With DFT-r2SCAN, we obtain for NiAs-type FeN (space group P6_3/mmc, hexagonal) a spectral extent of optical hyperbolicity of 0.00 eV and a ⟨ε2^inter⟩ (800–2500 nm) of 46.